At the r2SCAN meta-GGA level, an In atom (bonded to 6 O; 2.94 Å from the defect) at an O vacancy with one H 2.7 Å away (charge -1; as H on metal; the missing O was bonded to 2 In and 1 Ga; the metals nearest to the vacant site are In at 1.5 Å, Ga at 1.7 Å, In at 2.9 Å, Zn at 3.2 Å and In at 3.3 Å) in In-Ga-Zn oxide (amorphous, 3:1:1 metal atomic ratio) (remark: not checked against measurements; a learned potential made the glass; metals trap two of the electrons, and in HSE06 such forms are almost never as stable as charge +1; includes a lasting rearrangement of the glass; without the cell's charged background, about 0.2 eV higher per unit of positive charge; with the core hole its sign may differ) shows an initial-state In 1s binding energy relative to the average for indium in the defect-free film of 0.69 eV and an initial-state contribution to the In 1s binding energy shift, referenced to the same atom with no defect present of 0.38 eV.